Calculated properties

tetragonal Hg₂TaHf₂Ca in P4/mmm, #123 by PBEsol with the coupling to phonons → γ 17.64 mJ/(mol K²)